First-principles data

Crystal	Space group	Case	Theory	Result
wurtzite aluminum nitride	-	defect pair of Si substituting for Al and Ti substituting for Al, charge -1, spin 3/2, about C1 symmetry, nucleus: N with 4 Al at 1.85 to 1.91 Å, 3.51 Å from the atom with the most spin	HSE	a_iso(¹⁴N) 15.2 MHz; dipolar hyperfine coupling T of ¹⁴N (A∥ = A_iso + 2T) 0.91 MHz; ¹⁴N NQCC -0.21 MHz; electric field gradient asymmetry parameter 0.09; net spin within the atom's Voronoi cell 0.080 electrons; local s-channel spin population (PAW-sphere projection) 0.015 electrons
wurtzite GaN	P63mc	Mn on Ga's site next to Sn on Ga's site, charge 0, spin 5/2, about C1 symmetry, nucleus: N with 2 Ga at 1.92 to 1.93 Å, 1 Sn at 2.00 Å and 1 Mn at 2.09 Å, 2.09 Å from the atom with the most spin	PBEsol on HSE06 geometries	a_iso(¹⁴N) 2.08 MHz; dipolar hyperfine coupling T of ¹⁴N (A∥ = A_iso + 2T) 0.41 MHz; ¹⁴N NQCC -1.61 MHz; net spin within the atom's Voronoi cell 0.090 electrons
β-silicon nitride	-	Nb substituting for Si, charge -1, spin 1, about Cs symmetry, nucleus: N with 2 Si at 1.69 Å and 1 Nb at 2.13 Å, 2.13 Å from the atom with the most spin	PBEsol on HSE06 geometries	a_iso(¹⁴N) -3.62 MHz; dipolar hyperfine coupling T of ¹⁴N (A∥ = A_iso + 2T) -0.35 MHz; ¹⁴N NQCC -1.35 MHz; net spin within the atom's Voronoi cell 0.071 electrons